First-principles data

* quartz-type GeO2, F_O-Vac_Ge associate: DFT-r2SCAN (remark: F_O–v_Ge(-3) may not be converged; F_O–v_Ge can rearrange into a lower defect) metastable ε(2-/3-) − Ev 2.84 eV
* α-SnO in P4/nmm, tetragonal, H_i-H_i associate: DFT-HSE06 (remark: shallow levels aren't counted) maximum stable defect charge q 2 e, lowest stable charge state q_min 0 e
* bixbyite In2O3 in Ia-3, Zn on In's site next to interstitial F: DFT-HSE06 (remark: Zn_In–F_i(+1) can rearrange into a lower defect; Zn_In–F_i can rearrange into a lower defect; shallow levels aren't counted) maximum stable defect charge q 1 e
* Fe2CsSe3(110) surface in Cmcm, orthorhombic, Se-terminated, with Cs beneath: r²SCAN+rVV10 surface relaxation Δz of the outer Se atoms (relative to the slab center, outward positive) 0.01 Å
* Zn2NaRbP2 in P-3m1, trigonal, C_P: r²SCAN with HSE06 band edges ε(0/-) − Ev 0.39 eV, Ec − ε(0/-) 1.22 eV
* ScBiSe3 in P21/m, monoclinic: r²SCAN+rVV10 E_form -1.2 eV atom⁻¹
* CaFeGe2O6 in C2/c: r²SCAN+U nearest-neighbour Ge–O distance 1.71 Å, nearest-neighbour Fe–O distance 2.10 Å, nearest-neighbour Ca–O distance 2.35 Å
* Ca3AsBr3(310) surface in Pm-3m, cubic, terminated by Br (out of CaAsBr), with a half-occupied layer of Ca2Br2, Br (out of CaAsBr) and Ca2Br2 beneath, from the bulk band edges: DFT-HSE06 ionization potential 5.1 eV
* AgYBaSe3 in Cmcm, orthorhombic, F_Se, 8f position, fractional coordinates 0, 0.36, 0.05, synthesis conditions most favouring the defect: r²SCAN+rVV10 with HSE06 band edges formation energy (charge +1, Fermi level at VBM) 0.92 eV, formation energy (charge -1, Fermi level at VBM) 4.60 eV
* AgBaSb(10-12) surface in P63/mmc, hexagonal, AgSb-terminated, with 2 Ba beneath, from the bulk band edges: r²SCAN+rVV10 ionization potential 3.2 eV
* ordered Mg0.25Zn0.75S in P-43m, cubic, Vac_Zn, at the defect's most favorable μ limit: r²SCAN with HSE06 band edges (remark: further charges may be stable) formation energy (charge +4, Fermi level at VBM) 1.59 eV, formation energy (charge +3, Fermi level at VBM) 1.42 eV, formation energy (charge +2, Fermi level at VBM) 1.62 eV, formation energy (charge 0, Fermi level at VBM) 2.87 eV, formation energy (charge -1, Fermi level at VBM) 3.56 eV, formation energy (charge -2, Fermi level at VBM) 5.12 eV
* AuCrS2 in R-3m, (10-11) surface, ending in half a plane of Cr over S, from the bulk band edges: DFT-r2SCAN ionization potential 4.6 eV
* Cu3BaO4 in Cmmm, orthorhombic, Vac_Ba[0], Ba-rich: DFT-r2SCAN unrelaxed formation energy E_f 7.58 eV, Δμ_tot 0.0 μB
* Ge3Sb4O12(100) surface in I-43d, cubic, terminated by a half-occupied layer of Ge, with 2 O beneath, from the bulk band edges: DFT-HSE06 ionization potential 7.1 eV
* Cd0.625Mg0.375GeAs2 in I-42d, tetragonal, random substitutional alloy: DFT-HSE06 computed electronic band gap 0.9 eV
* Zn3BeO4 in Pmn21, Be vacancy: r²SCAN with HSE06 band edges ε(3+/2+) − Ev 0.06 eV, Ec − ε(3+/2+) 3.42 eV, ε(2+/+) − Ev 0.65 eV, Ec − ε(2+/+) 2.83 eV, ε(-/2-) − Ev 2.01 eV, Ec − ε(-/2-) 1.47 eV
* monoclinic double perovskite NiSr2TeO6(20-1) surface, terminated by a half-occupied layer of Ni, with SrO2 beneath: r²SCAN+U surface relaxation Δz of the outer Ni atoms (relative to the slab center, outward positive) -0.58 Å
* MgCN2 in R-3m, rhombohedral, Sc_Mg: r²SCAN with HSE06 band edges (remark: further charges may be stable) ZPL energy for hole capture by the -1 charge state 3.69 eV, relaxation energy for hole capture in charge state -1 1.66 eV, average phonon energy ⟨ħω⟩ for hole trapping at a defect of charge -1 88 meV, lower limit on the Huang–Rhys factor for hole capture by a center of charge -1 18.9, classical activation energy for non-radiative capture of a hole by the defect with charge -1 0.62 eV, emission peak energy for radiative hole capture in charge state -1 2.03 eV
* polar orthorhombic HfO2, Ti hopping between interstitial positions, 4+ charge state: DFT-r2SCAN barrier to migration in the [0 0 1] direction 2.52 eV, two-dimensional migration barrier ΔEm in the (0 1 0) plane (upper limit) 3.26 eV, upper limit of the migration energy for three-dimensional diffusion 3.67 eV
* K3CO3F(10-14) surface in R-3c, rhombohedral, K-terminated, with O beneath: DFT-r2SCAN average surface stress (fxx + fyy)/2 (positive in tension) 0.1 N/m
* V2Ta2C3(001) surface in C2/m, monoclinic, V-terminated, with C beneath: DFT-r2SCAN electron work function 3.8 eV
* SrBi6O20P4 in P-1, triclinic, Vac_Sr[0], Sr-rich: DFT-r2SCAN formation enthalpy 11.1 eV
* Al2TeSe2 in I41md, tetragonal, N_Te: r²SCAN+rVV10 with HSE06 band edges luminescence band width at 300 K for capture of an electron by the defect with charge 0 0.43 eV
* Cd2Ge2As3P in C2, monoclinic, Vac_Cd: DD-RSH-CAM ε(0/2-) − Ev 0.13 eV, Ec − ε(0/2-) 0.76 eV